DFT-HSE06 run on CaCuBi(0 1 0) slab [Pnma], thickness t = 6.9 Å (remark: doubtful: it includes the strain energy of another functional's geometry) finished: surface energy γ = 0.69 J m-2
EAM (force field) run on TiPt2Al [P4/mmm], (110) surface, 8.0 Å film finished: surface energy γ = 1.69 J m-2
GAM run on ordered Cd₀.₇₅Hg₀.₂₅O(0 1 0) slab [Pmn2₁], thickness t = 12.7 Å (remark: doubtful: it includes the strain energy of another functional's geometry) finished: surface energy γ = 0.73 J m-2
GAM run on RuNi₂Cu(112̄0) slab [R3m], thickness t = 7.7 Å (remark: doubtful: it includes the strain energy of another functional's geometry) finished: surface energy γ = 2.16 J m-2
DFT-PBEsol run on Hf₆MnZn₅(0 0 1) slab [Immm], thickness t = 20.5 Å finished: surface energy γ = 1.89 J m-2
optB88-vdW run on Hf₂ZrC₃(1 1 0) slab [I4/mmm], thickness t = 9.3 Å (remark: doubtful: it includes the strain energy of another functional's geometry) finished: surface energy γ = 2.09 J m-2
DFT-PBEsol run on PdNi₃B₂(1 1 0) slab [Fmm2], thickness t = 3.7 Å (remark: doubtful: the cells may differ in a second way, such as a distortion that only some of them made, so their differences needn't come from the stated change) finished: surface energy γ = 2.10 J m-2
BEEF-vdW run on Hf₃AuCu₂Zn₃(101̄0) slab [P6̄2m], thickness t = 12.0 Å (remark: doubtful: it includes the strain energy of another functional's geometry) finished: surface energy γ = 2.09 J m-2
DFT-r2SCAN run on WTiO₄(0 0 1) slab [P2₁], thickness t = 5.1 Å finished: surface energy γ = 1.50 J m-2
DFT-HSE06 run on Na5BrI4 [I4/mmm], (001) surface, 15.8 Å film finished: surface energy γ = 0.10 J m-2
DFT-HSE06 run on In₂STe₂(1 0 0) slab [Imm2], thickness t = 4.4 Å finished: surface energy γ = 0.24 J m-2
DFT-r2SCAN run on LaIn₆(1 0 0) slab [P4/nbm], thickness t = 9.8 Å finished: surface energy γ = 0.76 J m-2
r2SCAN+SOC run on YScGe₂(1 1 0) slab [Pmc2₁], thickness t = 9.4 Å (remark: doubtful: it includes the strain energy of another functional's geometry) finished: surface energy γ = 1.31 J m-2
N12 run on Li₂RaSiS₄(1 0 0) slab [I4̄2m], thickness t = 16.5 Å (remark: doubtful: it includes the strain energy of another functional's geometry) finished: surface energy γ = 0.40 J m-2
HSE12 run on Sc₂HfP₂(1 0 0) slab [P4/mbm], thickness t = 13.8 Å (remark: doubtful: it includes the strain energy of another functional's geometry) finished: surface energy γ = 1.95 J m-2
SevenNet-l3i5 (machine-learned potential) run on CeRu₂P₂(1 0 0) slab [I4/mmm], thickness t = 8.0 Å finished: surface energy γ = 1.46 J m-2
DFT-HSE06 run on MnFe₂F₈(1 0 1) slab [I4̄2m], thickness t = 8.7 Å (remark: not the ground state) finished: surface energy γ = 0.44 J m-2
DFT (LDA) run on Heusler YCu2In [Fm-3m], (110) surface, 6.9 Å film (remark: doubtful: it includes the strain energy of another functional's geometry) finished: surface energy γ = 1.71 J m-2
PET-MAD-S 1.6 (machine-learned potential) run on Ti₄TaRu₃Al₂(1 1 0) slab [P4mm], thickness t = 4.3 Å finished: surface energy γ = 2.01 J m-2
DFT-HSE06 run on YScCr₂O₈(1 0 0) slab [I4̄m2], thickness t = 6.9 Å (remark: doubtful: it includes the strain energy of another functional's geometry) finished: surface energy γ = 0.45 J m-2
DFT-r2SCAN run on YCuSi(112̄0) slab [P6₃/mmc], thickness t = 10.2 Å finished: surface energy γ = 1.73 J m-2
DFT-r2SCAN run on NiF₃ (nickel(III) fluoride) [R3̄], (112̄0) slab, thickness t = 4.8 Å (remark: doubtful: the cells may be in different spin or electronic states, so their differences needn't come from the stated change) finished: surface energy γ = 0.78 J m-2
DFT (LDA) run on CsAgSnCl6 [P312], (11-20) surface, 6.8 Å film (remark: doubtful: it includes the strain energy of another functional's geometry) finished: surface energy γ = 0.27 J m-2
PET-OMat-S (machine-learned potential) run on MgZn₂S₂Se(1 0 0) slab [Imm2], thickness t = 3.9 Å finished: surface energy γ = 0.31 J m-2
DFT-r2SCAN run on In₃BiTe₄(1 0 0) slab [I4/mmm], thickness t = 6.2 Å finished: surface energy γ = 0.18 J m-2
DFT-HSE06 run on Cu₂SiSSe₂(1 0 0) slab [Cmc2₁], thickness t = 11.4 Å finished: surface energy γ = 0.10 J m-2
DFT-HSE06 run on NbCo(0 1 0) slab [Pnma], thickness t = 5.9 Å (remark: doubtful: it includes the strain energy of another functional's geometry) finished: surface energy γ = 2.81 J m-2
EAM (force field) run on Ag₃Cu(1 0 0) slab [P4/nmm], thickness t = 8.5 Å finished: surface energy γ = 1.07 J m-2
DFT-HSE06 run on RbScTe₂(112̄0) slab [P6₃/mmc], thickness t = 10.6 Å finished: surface energy γ = 0.36 J m-2
DFT-PBEsol run on Hf₃Zr₃AuSb₂(101̄0) slab [P6̄2m], thickness t = 20.0 Å finished: surface energy γ = 1.87 J m-2
DFT-r2SCAN run on Ta₃Pd(1 0 0) slab [Cmmm], thickness t = 3.4 Å finished: surface energy γ = 2.71 J m-2
DFT-HSE06 run on Sc₃Zr(1 1 0) slab [P4/mmm], thickness t = 11.3 Å (remark: doubtful: it includes the strain energy of another functional's geometry) finished: surface energy γ = 1.24 J m-2